Simulation summary

Crystal	Space group	System	Functional	Remark	Result
orthorhombic TiSi	Pnma, No. 62	Fᵢ defect, P_F₂ = 1 bar, solid solution only, compounds not considered	PBEsol on rescaled r2SCAN geometries	not checked against measurements	log₁₀ solubility of F (F/host atomic ratio) at 800 °C -2.8
gas-phase dissociative electron attachment e⁻ + Ni(EtCp)2 → Ni(EtCp)⁻ + EtCp	-	-	B2GP-PLYP-D3(BJ)//ωB97X-D3(BJ)	not checked against measurements; a ground state's spin is unsure	thermodynamic threshold (T = 0 K) 2.40 eV